First-principles data

the gas-phase reaction AlH2Ph → AlH2 + Ph / ωB97M(2)//PBE0-D3(BJ) (remark: not checked against measurements) / bond dissociation enthalpy, ΔH_298 398.2 kJ/mol